Relaxed structures from a DFT study of interstitial Be at the threading mixed (a+c) dislocation in AlN (P63mc)

They can include metastable forms and reference structures, such as a clean host or a free molecule. Learned potentials proposed many of the starting structures, and made any amorphous part.

The defect in the dipole's cell (Al336BeN336, charge -2), relaxed in r2SCAN:
673
Lattice="18.421 -18.8895 1.8583 18.7425 18.8895 -2.6399 0 0 9.9566" pbc="T T T"
N 21.316 8.984 -1.517
N 22.9 11.658 -1.527
Al 27.486 7.242 -1.405
N 16.729 11.73 -1.443
N 19.843 11.697 -1.396
Al 25.937 9.858 -1.263
Al 13.496 9.947 -1.18
N 18.525 14.418 -1.172
N 21.585 14.377 -1.241
N 15.445 14.457 -1.175
Al 26.081 4.564 -1.058
Al 24.441 7.204 -1.081
Al 15.11 7.209 -1.006
Al 22.879 9.872 -0.988
Al 24.464 12.524 -1.001
Al 23.045 4.517 -0.851
Al 18.263 7.217 -0.882
Al 21.373 7.202 -0.908
Al 16.66 9.918 -0.927
Al 19.791 9.896 -0.874
Al 15.175 12.642 -0.869
N 20.425 17.101 -0.916
N 17.362 17.152 -0.857
Al 27.917 1.982 -0.768
Al 16.836 4.522 -0.803
Al 19.963 4.521 -0.775
Al 21.414 12.572 -0.792
Al 24.85 1.841 -0.692
Al 18.313 12.603 -0.749
Al 34.501 1.062 -0.56
Al 18.683 1.825 -0.589
Al 21.772 1.82 -0.62
Al 26.704 -0.834 -0.463
Al 17.014 15.341 -0.478
Al 20.1 15.291 -0.518
Al 31.2 1.532 -0.448
N 31.935 4.843 -0.327
Al 18.931 18.02 -0.205
Al 9.446 0.454 -0.057
Al 33.359 3.743 -0.073
N 7.091 4.404 -0.009
N 30.595 -4.237 0.082
Al 28.751 -3.421 0.062
Al 6.561 0.781 0.076
Al 3.506 0.873 0.098
Al 13.18 -3.673 0.239
N 28.929 4.748 0.291
N 8.823 7.072 0.283
Al 5.424 3.535 0.404
N 10.389 9.86 0.394
Al 30.4 -6.117 0.519
Al 30.531 3.832 0.466
N 10.372 4.26 0.475
N 27.42 7.291 0.473
N 8.721 -4.663 0.643
Al 8.618 3.428 0.607
N 11.961 7.1 0.636
N 25.886 9.902 0.622
Al 11.765 -6.366 0.712
Al 7.182 6.195 0.695
N 13.52 9.917 0.738
N 7.172 -7.271 0.802
N 26.046 4.566 0.82
N 24.409 7.218 0.805
Al 29.011 6.44 0.885
N 15.127 7.189 0.907
N 22.849 9.894 0.904
N 24.409 12.571 0.886
Al 10.251 -9.014 0.977
Al 10.274 -3.874 1.004
N 13.677 4.41 0.958
N 23.046 4.509 1.041
Al 10.357 6.115 1.03
N 18.27 7.212 1.023
N 21.366 7.204 0.988
Al 27.463 9.029 1.047
N 16.666 9.924 0.983
N 19.78 9.908 1.026
N 15.161 12.649 1.037
N 32.754 -1.593 1.074
N 27.994 1.965 1.117
N 16.855 4.499 1.105
N 19.975 4.51 1.125
N 21.375 12.601 1.104
Al 8.743 -6.413 1.212
N 5.833 -4.574 1.189
Al 32.325 -3.398 1.174
N 29.691 -1.037 1.199
N 24.881 1.818 1.203
Al 11.929 8.96 1.165
N 18.289 12.62 1.155
N 34.572 1.035 1.338
N 12.503 1.615 1.331
N 15.607 1.769 1.309
N 18.701 1.807 1.313
N 21.791 1.804 1.28
Al 27.651 3.766 1.346
Al 25.987 6.348 1.298
Al 13.528 11.753 1.328
N 26.689 -0.864 1.435
Al 13.555 6.258 1.408
Al 24.409 8.987 1.378
N 20.032 15.325 1.38
N 16.918 15.357 1.419
N 7.806 -1.967 1.517
N 20.517 -0.902 1.511
N 23.6 -0.903 1.477
N 31.537 1.134 1.476
Al 12.158 3.443 1.538
Al 22.934 6.304 1.542
Al 15.075 9.02 1.457
N 4.747 -1.834 1.638
N 11.328 -1.321 1.642
N 14.355 -0.985 1.635
N 17.436 -0.909 1.56
Al 24.631 3.625 1.623
Al 16.715 6.318 1.596
Al 19.842 6.314 1.635
Al 18.222 9.017 1.596
Al 21.334 8.991 1.566
Al 16.691 11.731 1.642
Al 22.911 11.655 1.562
N 22.32 -14.391 1.727
Al 7.39 -3.747 1.747
N 19.229 -3.605 1.738
N 22.314 -3.617 1.696
N 25.426 -3.608 1.716
Al 34.302 -0.779 1.73
Al 15.323 3.589 1.713
Al 21.557 3.612 1.741
Al 19.83 11.691 1.683
N 18.873 18.058 1.694
N 19.208 -14.329 1.751
N 9.418 0.486 1.804
Al 26.538 0.985 1.819
Al 18.454 3.619 1.769
N 33.362 3.756 1.799
Al 21.552 14.36 1.841
Al 15.228 14.469 1.794
N 16.151 -14.252 1.91
N 24.065 -11.752 1.924
N 20.922 -11.687 1.876
N 22.532 -9.028 1.918
N 20.922 -6.316 1.856
N 24.039 -6.335 1.873
N 16.169 -3.621 1.86
Al 31.297 -0.633 1.857
Al 23.39 0.916 1.908
Al 18.453 14.398 1.893
Al 18.851 -17.958 2.001
N 17.829 -11.634 1.98
N 25.669 -9.062 2.021
N 19.42 -8.987 1.954
N 17.836 -6.295 1.954
N 27.174 -6.339 2.004
Al 4.409 -3.641 2.014
N 28.601 -3.615 1.987
N 6.57 0.82 1.966
Al 14.129 0.843 2.009
N 3.529 0.899 1.997
Al 17.2 0.906 1.983
Al 20.288 0.911 1.958
Al 29.845 1.89 1.962
N 16.344 -8.953 2.129
N 13.152 -3.744 2.104
Al 22.099 -1.797 2.15
Al 25.201 -1.768 2.127
Al 28.301 -1.711 2.12
Al 33.072 1.945 2.078
Al 20.723 -15.292 2.24
N 14.778 -11.547 2.242
N 14.776 -6.323 2.184
Al 19.016 -1.795 2.194
Al 11.176 0.527 2.186
Al 17.292 17.134 2.207
Al 20.374 17.081 2.156
Al 17.65 -15.237 2.33
Al 23.896 -4.504 2.346
Al 15.948 -1.814 2.279
Al 6.356 -1.016 2.304
N 5.449 3.569 2.311
Al 22.458 -12.623 2.429
N 13.263 -8.941 2.449
N 30.386 -6.228 2.427
Al 17.733 -4.497 2.445
Al 20.795 -4.504 2.353
Al 27.011 -4.493 2.423
Al 12.905 -1.957 2.4
Al 9.499 -1.499 2.352
Al 3.26 -0.92 2.377
N 30.352 3.72 2.388
Al 19.358 -12.577 2.463
Al 20.967 -9.906 2.506
Al 24.082 -9.947 2.538
Al 19.392 -7.197 2.515
Al 22.485 -7.218 2.469
Al 25.61 -7.231 2.55
N 8.637 3.436 2.501
Al 16.294 -12.524 2.645
Al 17.887 -9.874 2.619
N 11.71 -6.32 2.591
N 7.204 6.206 2.604
N 11.711 -11.539 2.66
Al 27.226 -9.975 2.711
Al 16.341 -7.187 2.691
Al 14.717 -4.539 2.654
Al 8.197 1.593 2.664
Al 5.116 1.741 2.681
Al 2.038 1.804 2.699
Al 31.906 4.581 2.748
Al 28.754 -7.183 2.768
N 10.144 -3.639 2.774
N 28.951 6.377 2.769
N 8.811 8.88 2.771
Al 14.838 -9.823 2.881
N 10.192 -8.965 2.858
N 27.418 8.996 2.93
Al 13.291 -12.409 3.042
Al 13.292 -7.188 3.013
Al 30.322 -4.37 2.988
N 10.41 6.111 2.953
N 8.683 -6.343 3.091
Al 11.704 -4.537 3.108
N 32.106 -3.517 3.065
Al 7.089 4.365 3.054
N 11.96 8.94 3.087
N 27.522 3.677 3.23
N 25.925 6.318 3.186
N 13.541 11.755 3.234
Al 11.779 -9.82 3.265
N 13.584 6.24 3.319
Al 8.785 7.059 3.348
N 24.369 8.972 3.267
N 12.14 3.45 3.431
Al 29.091 4.619 3.441
N 22.887 6.285 3.437
N 15.094 9.017 3.37
Al 10.258 -7.23 3.458
N 24.549 3.594 3.515
N 16.711 6.305 3.501
N 19.814 6.301 3.536
N 18.216 9.023 3.5
N 21.312 8.988 3.462
Al 10.325 9.837 3.481
N 22.896 11.661 3.452
N 7.285 -3.655 3.613
N 34.228 -0.774 3.62
N 15.3 3.567 3.619
N 21.5 3.584 3.64
Al 10.408 4.287 3.559
Al 27.485 7.238 3.565
N 19.833 11.704 3.583
N 16.696 11.769 3.553
N 31.273 -0.643 3.743
N 26.413 0.944 3.721
N 18.416 3.595 3.673
Al 11.942 7.116 3.698
Al 25.936 9.858 3.716
N 21.576 14.38 3.735
Al 8.838 -4.614 3.764
N 23.316 0.88 3.809
N 29.554 1.31 3.762
Al 13.493 9.935 3.813
N 18.501 14.428 3.793
N 15.303 14.58 3.756
N 18.886 -17.942 3.903
Al 7.217 -7.248 3.902
N 4.333 -3.592 3.905
N 14.1 0.807 3.905
N 17.159 0.872 3.882
N 20.233 0.878 3.859
Al 26.075 4.575 3.917
Al 24.439 7.208 3.897
N 25.118 -1.81 4.033
N 28.182 -1.69 3.999
N 33.04 2.032 3.961
Al 13.654 4.456 4.019
Al 15.11 7.208 3.974
Al 16.646 9.937 4.049
Al 22.876 9.874 3.99
Al 24.462 12.525 3.977
N 20.744 -15.267 4.143
N 18.963 -1.83 4.093
N 22.037 -1.832 4.051
Al 32.629 -1.713 4.134
N 11.156 0.557 4.061
Al 27.9 2.004 4.147
Al 23.042 4.52 4.125
Al 18.259 7.223 4.096
Al 21.37 7.205 4.07
Al 19.787 9.901 4.104
Al 15.126 12.717 4.097
N 20.412 17.108 4.057
N 17.338 17.183 4.111
N 17.664 -15.217 4.227
N 15.901 -1.854 4.175
N 6.295 -0.958 4.206
Al 16.836 4.522 4.175
Al 19.961 4.524 4.202
Al 18.304 12.614 4.232
Al 21.41 12.574 4.186
N 22.469 -12.603 4.332
Al 5.839 -4.593 4.288
N 17.679 -4.529 4.338
N 20.742 -4.533 4.252
N 23.824 -4.538 4.25
N 26.874 -4.527 4.304
N 12.881 -2.015 4.279
N 9.435 -1.379 4.253
N 3.201 -0.873 4.277
Al 31.417 1.175 4.299
Al 24.851 1.848 4.268
N 19.358 -12.559 4.359
N 20.956 -9.901 4.405
N 24.084 -9.948 4.444
N 19.358 -7.211 4.41
N 22.46 -7.234 4.371
Al 29.557 -0.537 4.413
Al 34.485 0.986 4.415
Al 12.503 1.683 4.402
Al 15.591 1.801 4.384
Al 18.681 1.826 4.389
Al 21.77 1.822 4.356
N 16.281 -12.512 4.533
N 17.862 -9.871 4.511
N 25.591 -7.253 4.46
N 14.649 -4.578 4.538
Al 26.612 -0.791 4.524
Al 20.096 15.296 4.455
Al 17.011 15.364 4.471
Al 17.392 -17.03 4.63
N 16.29 -7.208 4.58
Al 7.747 -2.039 4.618
Al 17.419 -0.886 4.639
Al 20.493 -0.884 4.59
Al 23.566 -0.877 4.556
N 8.147 1.659 4.556
N 1.993 1.847 4.599
N 5.076 1.79 4.58
N 31.833 4.648 4.638
N 28.706 -7.285 4.668
Al 4.704 -1.862 4.715
Al 11.294 -1.205 4.739
Al 14.339 -0.944 4.713
Al 19.231 -14.37 4.834
Al 22.334 -14.421 4.802
N 14.789 -9.851 4.768
N 29.896 -4.566 4.787
Al 19.21 -3.591 4.82
Al 22.275 -3.598 4.776
Al 25.338 -3.577 4.801
Al 28.333 -3.467 4.769
Al 18.928 18.027 4.779
N 13.232 -12.489 4.919
N 13.232 -7.221 4.897
Al 20.909 -6.306 4.934
Al 24.008 -6.317 4.943
Al 16.165 -3.6 4.947
Al 9.444 0.455 4.921
Al 33.381 3.693 4.889
Al 16.178 -14.319 4.991
Al 24.055 -11.762 4.994
Al 20.928 -11.704 4.955
Al 19.423 -8.993 5.035
Al 22.521 -9.027 4.993
Al 17.836 -6.292 5.04
N 11.616 -4.621 4.976
N 7.09 4.405 4.97
Al 17.847 -11.664 5.064
N 11.732 -9.858 5.146
Al 25.644 -9.054 5.088
Al 27.122 -6.28 5.073
Al 6.556 0.782 5.055
Al 3.498 0.872 5.077
Al 16.358 -8.976 5.222
Al 13.176 -3.675 5.218
Al 14.805 -11.632 5.345
N 10.2 -7.267 5.337
Al 30.241 -6.366 5.305
Al 14.793 -6.314 5.281
N 29 4.607 5.304
N 8.822 7.079 5.267
Al 5.422 3.536 5.383
N 27.439 7.246 5.441
N 10.374 9.882 5.398
Al 13.303 -8.978 5.545
N 10.373 4.263 5.455
N 8.719 -4.66 5.624
Al 8.617 3.431 5.587
N 11.962 7.111 5.615
N 25.898 9.884 5.6
Al 11.763 -6.366 5.692
Al 30.566 3.76 5.735
Al 7.182 6.198 5.676
N 13.511 9.968 5.728
Al 11.777 -11.617 5.762
N 7.17 -7.269 5.782
N 26.056 4.556 5.799
N 24.417 7.211 5.785
N 13.677 4.414 5.936
Al 29.023 6.371 5.852
N 15.122 7.202 5.887
N 22.853 9.889 5.882
N 24.417 12.563 5.864
Al 10.252 -9.015 5.96
Al 10.273 -3.87 5.988
N 32.708 -1.524 6.041
N 27.912 1.926 6.032
N 23.043 4.51 6.018
Al 10.358 6.121 6.009
N 18.268 7.215 5.999
N 21.366 7.203 5.966
Al 27.474 8.996 6.02
N 16.662 9.934 5.955
N 19.782 9.906 6.003
N 15.162 12.733 6.013
N 16.853 4.503 6.083
N 19.973 4.511 6.103
Al 11.928 8.979 6.143
N 18.301 12.625 6.135
N 21.383 12.598 6.082
Al 8.742 -6.412 6.191
N 5.83 -4.572 6.167
N 31.357 1.46 6.191
N 24.857 1.826 6.171
N 29.577 -0.601 6.272
N 34.487 1.084 6.316
N 12.502 1.617 6.309
N 15.605 1.77 6.288
N 18.697 1.808 6.292
N 21.782 1.806 6.257
Al 27.633 3.713 6.341
Al 25.993 6.336 6.283
Al 13.475 11.847 6.296
N 26.621 -0.817 6.415
Al 13.554 6.265 6.387
Al 15.067 9.04 6.434
Al 24.414 8.98 6.356
N 20.088 15.33 6.353
N 17.082 15.389 6.373
N 17.338 -16.993 6.528
N 7.803 -1.965 6.496
N 17.432 -0.91 6.539
N 20.508 -0.902 6.49
N 23.579 -0.898 6.456
Al 12.158 3.446 6.516
Al 22.934 6.304 6.52
Al 21.336 8.989 6.544
Al 22.918 11.649 6.54
N 28.337 -3.43 6.644
Al 32.442 -3.255 6.622
N 4.741 -1.831 6.615
N 11.325 -1.323 6.62
N 14.351 -0.987 6.614
Al 24.623 3.63 6.603
Al 16.712 6.324 6.573
Al 19.841 6.316 6.613
Al 18.219 9.02 6.572
Al 16.689 11.734 6.604
N 22.317 -14.392 6.706
N 19.2 -14.337 6.73
Al 29.996 -4.275 6.669
Al 7.388 -3.746 6.725
N 19.221 -3.608 6.718
N 22.297 -3.617 6.679
N 25.377 -3.596 6.711
Al 34.31 -0.733 6.712
Al 15.321 3.59 6.691
Al 18.452 3.62 6.747
Al 21.554 3.614 6.72
Al 19.837 11.684 6.661
N 18.923 18.071 6.674
N 20.917 -6.318 6.835
N 16.164 -3.625 6.839
Al 31.328 -0.482 6.801
N 9.417 0.488 6.783
Al 26.463 1.001 6.838
Al 29.498 1.254 6.844
N 33.361 3.812 6.766
Al 21.584 14.355 6.821
N 16.138 -14.271 6.878
N 20.919 -11.69 6.855
N 24.066 -11.749 6.904
N 19.415 -8.992 6.932
N 22.53 -9.029 6.897
N 17.83 -6.302 6.934
N 24.029 -6.331 6.85
N 6.566 0.822 6.944
Al 20.282 0.912 6.937
Al 23.373 0.92 6.889
Al 18.543 14.398 6.88
Al 15.531 14.491 6.909
Al 18.839 -17.971 6.983
N 17.821 -11.644 6.956
N 25.671 -9.049 7
N 27.164 -6.274 6.988
Al 4.406 -3.64 6.99
Al 14.128 0.842 6.988
N 3.519 0.902 6.975
Al 17.197 0.906 6.962
N 16.333 -8.973 7.109
N 13.15 -3.75 7.084
Al 22.089 -1.797 7.134
Al 25.174 -1.761 7.121
Al 28.244 -1.628 7.063
Al 32.971 2.034 7.101
Al 20.407 17.082 7.139
Al 20.719 -15.295 7.219
N 14.757 -11.605 7.224
N 14.772 -6.332 7.164
N 30.296 -6.189 7.222
Al 19.011 -1.796 7.174
Al 11.176 0.528 7.164
Al 17.356 17.158 7.196
Al 17.643 -15.254 7.303
Al 20.788 -4.507 7.335
Al 23.88 -4.504 7.336
Al 15.945 -1.816 7.259
Al 9.495 -1.488 7.328
Al 6.353 -1.014 7.282
N 5.449 3.573 7.29
Al 19.355 -12.582 7.44
Al 22.458 -12.622 7.408
N 13.259 -8.964 7.427
Al 22.483 -7.219 7.448
Al 17.728 -4.502 7.425
Al 27.002 -4.416 7.439
Al 12.902 -1.961 7.38
Al 3.257 -0.918 7.355
Al 20.965 -9.907 7.485
Al 24.085 -9.94 7.516
Al 19.389 -7.201 7.493
Al 25.615 -7.209 7.523
N 8.637 3.439 7.479
N 30.421 3.798 7.511
Al 16.298 -12.543 7.628
N 11.714 -11.592 7.634
Al 17.885 -9.882 7.598
N 11.712 -6.332 7.57
Al 14.715 -4.546 7.633
Al 8.196 1.596 7.643
N 7.212 6.218 7.584
Al 27.222 -9.964 7.703
Al 16.335 -7.2 7.669
Al 5.112 1.744 7.659
Al 2.027 1.808 7.678
N 28.943 6.397 7.725
N 10.202 -8.989 7.839
Al 28.762 -7.128 7.758
N 10.149 -3.649 7.757
Al 31.956 4.684 7.793
Al 14.827 -9.858 7.857
N 10.414 6.12 7.93
N 27.418 8.994 7.903
Al 13.273 -12.512 7.989
Al 13.291 -7.206 7.991
Al 7.091 4.372 8.033
N 8.689 -6.356 8.069
Al 11.706 -4.549 8.087
N 11.975 8.952 8.056
Al 11.783 -9.861 8.245
N 27.517 3.641 8.205
N 25.931 6.311 8.17
N 24.372 8.969 8.245
N 13.564 11.79 8.232
N 13.584 6.244 8.297
Al 8.797 7.08 8.326
N 15.1 9.02 8.344
Al 10.262 -7.248 8.435
N 12.14 3.453 8.408
Al 29.052 4.645 8.406
N 22.889 6.282 8.415
Al 10.377 9.906 8.444
N 32.689 -3.158 8.454
N 24.548 3.588 8.494
Al 10.409 4.293 8.536
N 16.712 6.305 8.479
N 19.817 6.298 8.513
N 18.225 9.011 8.476
N 7.295 -3.659 8.589
N 34.369 -0.655 8.594
N 31.392 -0.457 8.644
N 15.3 3.567 8.597
N 21.501 3.583 8.619
Al 8.843 -4.625 8.74
Be 31.261 -3.767 8.664
N 26.404 0.937 8.74
N 29.398 1.115 8.666
N 18.417 3.594 8.651
Al 11.943 7.125 8.674
N 20.235 0.878 8.838
N 23.316 0.878 8.791
N 18.858 -17.933 8.883
Al 7.224 -7.262 8.878
N 4.355 -3.595 8.88
N 28.261 -1.77 8.94
N 14.102 0.807 8.883
N 17.161 0.872 8.861
N 22.059 -1.832 9.034
N 25.162 -1.81 9.021
N 11.158 0.558 9.038
N 33.012 2.087 8.978
Al 13.653 4.458 8.997
N 20.741 -15.264 9.121
N 18.973 -1.829 9.072
N 17.658 -15.207 9.197
N 20.769 -4.529 9.234
N 23.9 -4.529 9.24
N 15.905 -1.853 9.154
N 9.44 -1.379 9.23
Al 32.788 -1.432 9.177
N 6.305 -0.959 9.183
N 19.361 -12.555 9.336
N 22.473 -12.598 9.31
Al 5.853 -4.599 9.265
N 17.69 -4.525 9.317
N 12.884 -2.014 9.257
N 3.223 -0.871 9.253
N 20.963 -9.897 9.384
N 24.098 -9.934 9.423
N 19.368 -7.206 9.389
N 22.48 -7.225 9.351
N 25.641 -7.222 9.435
N 27.136 -4.454 9.364
Al 29.657 -0.607 9.375
Al 12.504 1.685 9.38
Al 15.592 1.801 9.363
N 16.291 -12.499 9.514
N 17.869 -9.865 9.489
N 14.655 -4.575 9.516
Al 23.598 -0.881 9.536
N 8.15 1.66 9.533
Al 17.358 -17.014 9.608
N 27.26 -9.968 9.616
N 16.297 -7.201 9.556
Al 7.754 -2.043 9.596
Al 17.425 -0.886 9.616
Al 20.507 -0.885 9.568
N 5.082 1.79 9.557
N 2.005 1.852 9.575
N 14.799 -9.831 9.739
N 28.854 -7.133 9.688
Al 4.719 -1.865 9.694
Al 11.297 -1.205 9.717
Al 14.343 -0.943 9.69
Al 19.229 -14.366 9.812
Al 22.333 -14.418 9.78
Al 19.225 -3.589 9.797
Al 22.317 -3.598 9.753
Al 25.46 -3.569 9.777
N 13.247 -12.439 9.858
Al 20.932 -11.7 9.933
N 13.236 -7.219 9.874
Al 20.922 -6.303 9.913
Al 24.038 -6.312 9.924
Al 16.171 -3.598 9.924
Al 16.186 -14.301 9.981
Al 24.06 -11.754 9.973
Al 17.856 -11.655 10.045
Al 19.43 -8.988 10.014
Al 22.53 -9.021 9.971
Al 17.843 -6.287 10.017
N 11.621 -4.623 9.954
N 11.735 -9.854 10.124
Al 25.661 -9.035 10.069
Al 27.193 -6.254 10.058
Al 16.365 -8.965 10.197
Al 14.813 -11.604 10.314
N 10.203 -7.267 10.313
Al 14.797 -6.312 10.257
Al 13.306 -8.974 10.521
Al 11.778 -11.614 10.736
N 17.362 -16.957 11.502
